1. Q³ α-cristobalite SiO2(101) surface (4.9 SiOH nm⁻²), loss peak (mostly the antisymmetric B-O stretch of OH bonded to B) in the infrared difference spectrum (after less before, reacting groups only, field normal to the surface, 20 cm-1 line width) of the step B-O-H* + HfCl4 → B-O-HfCl3* + HCl (earlier: BCl3 binds at O-H and loses Cl as HCl, then H2O replaces the grafted group's Cl with OH, releasing HCl (twice)), cell area 1.6 nm²: r2SCAN+rVV10 (remark: such values missed their lab check in r2SCAN+rVV10; the product may have lower forms) wave number (harmonic) 1368 cm⁻¹
2. hydroxylated monoclinic ZrO2(-111) (bridging OH density 4.5 nm⁻²), band of the O-H stretch of hydrogen-bonded OH bonded to two Zr (one mode per cell) at the reacting site before the step O-HfCl3* + H2O → O-HfCl2(OH)* + HCl (earlier: HfCl4 binds at O-H and loses Cl as HCl), cell area 1.3 nm²: r2SCAN+rVV10 (remark: such values missed their lab check in r2SCAN+rVV10) wave number (harmonic) 3635 cm⁻¹, harmonic band position after H → D exchange 2646 cm⁻¹
3. clean Ru(0001), band of the antisymmetric deformation of CH3 bonded to C (4 modes per cell) at the reacting site after the step ZnEt* → Zn* + Et* (earlier: ZnEt2 dissociates at its bond to Et), cell area 1.0 nm²: rev-vdW-DF2 (remark: such values missed their lab check in r2SCAN+rVV10; the product may have lower forms) intensity-weighted harmonic frequency ΣI_iω_i/ΣI_i 1422 cm⁻¹
4. GaN (gallium nitride), N monovacancy complexed with B substituting for Ga, charge +1, C3v symmetry, local vibrational mode: the 3rd highest of 5, mostly of atoms other than the defect's B, 2-fold degenerate, in a phonon gap: r²SCAN (remark: its lab check passed, but had no case like this) wave number within the harmonic approximation 486 cm⁻¹
5. clean Mo(110), loss peak (mostly the symmetric stretch of H bonded to Mo and Si) in the infrared difference spectrum (after less before, reacting groups only, field normal to the surface, 20 cm-1 line width) of the step Cl* + SiH3* → SiH3Cl (earlier: SiH3Cl dissociates at its bond to Cl), cell area 1.1 nm²: r2SCAN+rVV10 (remark: such values missed their lab check in r2SCAN+rVV10; the product may have lower forms) wave number (harmonic) 1527 cm⁻¹
6. clean Ir(111), band of the C-H stretch of CH3 bonded to N (the highest in wavenumber of 3 such; 2 modes per cell) at the reacting site before the step NMe2* + H* → HNMe2 (earlier: HNMe2 dissociates at a bond to H), cell area 1.0 nm²: rev-vdW-DF2 (remark: such values missed their lab check in r2SCAN+rVV10) intensity-weighted harmonic frequency ΣI_iω_i/ΣI_i 2927 cm⁻¹
7. bixbyite In2O3 (Ia-3), Al on In's site next to N on O's site, charge +2, C1 symmetry, local vibrational mode: the highest of 3 found about its light atoms, mainly a stretch of O-N: PBEsol at r2SCAN's lattice (remark: its lab check passed, but had no case like this) wave number within the harmonic approximation 1054 cm⁻¹
8. hydroxylated α-Al2O3(1-102) with terminal and bridging OH densities of 4.1 and 4.1 nm⁻², band of the O-H stretch of hydrogen-bonded OH bonded to three Al (3 modes per cell) at the reacting site before the step O-H* + SiMe3(NMe2) → O-SiMe3* + HNMe2, cell area 1.2 nm²: r2SCAN+rVV10 (remark: such values missed their lab check in r2SCAN+rVV10) intensity-weighted harmonic frequency ΣI_iω_i/ΣI_i 2858 cm⁻¹, harmonic band position after H → D exchange 2089 cm⁻¹
9. ZnO (zinc oxide), Al substituting for Zn, charge +1, C3v symmetry, local vibrational mode: the highest of 5, 2-fold degenerate: HSE06 at r2SCAN's lattice (remark: its lab check passed, but had no case like this) wave number within the harmonic approximation 699 cm⁻¹
10. HfSiO4 (I41/amd), B on Si's site next to Y on Hf's site, charge 0, Cs symmetry, local vibrational mode: the highest of 3: HSE06 at r2SCAN's lattice (remark: its lab check passed, but had no case like this) wave number within the harmonic approximation 1233 cm⁻¹
11. otherwise H-covered Si(001)-2×1, band of the antisymmetric deformation of SiH3 bonded to Si (2 modes per cell) at the reacting site after the step SiH3CH3(g) → SiH3* + CH3* (at the two atoms of one dimer (bare Si and bare Si)), 2.4 nm² cell: rev-vdW-DF2 (remark: the product may have lower forms) intensity-weighted harmonic frequency ΣI_iω_i/ΣI_i 906 cm⁻¹
12. cubic diamond (carbon), substitutional Si complexed with substitutional N, charge -1, Cs symmetry, local vibrational mode: the 2nd highest of 2: HSE06 at r2SCAN's lattice wave number within the harmonic approximation 1401 cm⁻¹
13. InP (indium phosphide), N substituting for P complexed with Mg substituting for In, charge -1, C3v symmetry, local vibrational mode: the 2nd highest of 4, 2-fold degenerate: PBEsol at r2SCAN's lattice ω_harm (64-site cell, 1 k-point) 449 cm⁻¹
14. amorphous InGaZnO4 with 6.9 OH per nm², band of the bend of OH bonded to Hf and In (the lower in wavenumber of 2 such; one mode per cell) at the reacting site after the step O-HfCl3* + H2O → O-HfCl2(OH)* + HCl (earlier: HfCl4 binds at O-H and loses Cl as HCl), 1.2 nm² cell: rev-vdW-DF2 (remark: such values missed their lab check in r2SCAN+rVV10; one small patch, and a learned potential made the glass; other bonds also changed, which the equation doesn't show; the product may have lower forms; less sure, as it couples to atoms that were held) wave number (harmonic) 433 cm⁻¹
15. CdTe (cadmium telluride), H interstitial defect complexed with a Cd monovacancy, charge +1, Cs symmetry, local vibrational mode: the 3rd highest of 3 found about its light atoms, a bend or wag of H across its bond to Te: PBEsol at r2SCAN's lattice ω_harm (64-site cell, 1 k-point) 373 cm⁻¹
16. aminated monoclinic HfO2(001), with 3.8 bridging NH2 and 3.8 bridging OH per nm², band of the symmetric N-H stretch of NH2 bonded to two Hf (2 modes per cell) at the reacting site before the step N-H* + MoO2Cl2 → N-MoO2Cl* + HCl, 1.1 nm² cell: GGA-PBEsol (remark: such values missed their lab check in r2SCAN+rVV10) intensity-weighted harmonic frequency ΣI_iω_i/ΣI_i 3397 cm⁻¹
17. hexagonal La2O3 (P-3m1), Si on La's site next to interstitial H, charge 0, Cs symmetry, local vibrational mode: the 3rd highest of 7, shared by the defect's H and Si: RPBE at r2SCAN's lattice (remark: its lab check passed, but had no case like this) ω_harm (70-site cell, 1 k-point) 846 cm⁻¹
18. Ge(100)-(2×1) with 0.5 ML SH and 0.5 ML H (one of each on every dimer, SH all on one side of the row), band of the symmetric N-C stretch of CH3 bonded to N (3 modes per cell) at the reacting site after the step S-H* + Hf(NMe2)4 → S-Hf(NMe2)3* + HNMe2, cell area 1.3 nm²: r2SCAN+rVV10 (remark: the product may have lower forms) intensity-weighted harmonic frequency ΣI_iω_i/ΣI_i 964 cm⁻¹, harmonic band position after H → D exchange 835 cm⁻¹
19. clean Rh(111), band of the wag of CH2 bonded to C and Rh (mixed with the rock of CH3 bonded to C; one mode per cell) at the reacting site after the step ZnEt2 → ZnEt* + Et*, cell area 1.0 nm²: rev-vdW-DF2 (remark: such values missed their lab check in r2SCAN+rVV10; the product may have lower forms) wave number (harmonic) 1084 cm⁻¹
20. Cu2O (Pn-3m), Cl on O's site next to interstitial H, charge -2, C1 symmetry, local vibrational mode: the 2nd highest of 3, mainly a stretch of Cu-H: RPBE at r2SCAN's lattice (remark: the structure may be metastable in r2SCAN) wave number within the harmonic approximation 1079 cm⁻¹
21. zinc-blende ZnS(110), with one H2S for each top Zn, a third of them split into SH and H, band of the S-H stretch of hydrogen-bonded SH2 bonded to Zn (the lower in wavenumber of 2 such; one mode per cell) at the reacting site before the step S-H* + HfCl4 → S-HfCl3* + HCl, 1.2 nm² cell: rev-vdW-DF2 wave number (harmonic) 2019 cm⁻¹
22. β-Si3N4(0001) functionalized with NH2 at 6.0/nm² and NH at 6.0/nm², band of the Si-N stretch of NH2 bonded to Si (mixed with the motion of the slab's own bonds; 4 modes per cell) at the reacting site before the step N-H* + SiMe3(NMe2) → N-SiMe2(NMe2)* + CH4, cell area 1.5 nm²: rev-vdW-DF2 (remark: such values missed their lab check in r2SCAN+rVV10) intensity-weighted harmonic frequency ΣI_iω_i/ΣI_i 811 cm⁻¹
23. 4H-silicon carbide, Sc substituting for Si complexed with P substituting for Si, 4H polytype, charge +1, C1 symmetry, local vibrational mode: the only one, mostly of atoms other than the defect's P, in a phonon gap: PBEsol at r2SCAN's lattice (remark: its lab check passed, but had no case like this) wave number within the harmonic approximation 656 cm⁻¹
24. GaP (gallium phosphide), H interstitial defect complexed with Mg substituting for Ga, charge 0, Cs symmetry, local vibrational mode: the 5th highest of 6, a bend or wag of H across its bond to P: r²SCAN (remark: the cell may be too small; may lie within the host's longitudinal optical band) wave number within the harmonic approximation 418 cm⁻¹